Compound	Space group	Theory	Bulk modulus K [GPa]
Ag2Al2Se3S	C2	DFT-r2SCAN	57